Calculated properties

Ag8Al8SeS15 in C2 by r2SCAN -> formation enthalpy -0.9 eV/atom
Ti4TaN4 in I4/m, interstitial chlorine by r2SCAN (remark: with one N atom pushed out of its site) -> relaxation volume of one Cl interstitial 13.3 Å3
ZrTa2C2 in Immm by r2SCAN -> adsorption energy E_ads of H at the r2SCAN level -0.985 eV
BaAg2Ge2 in I4/mmm by LDA -> net magnetization 0.0 μB/atom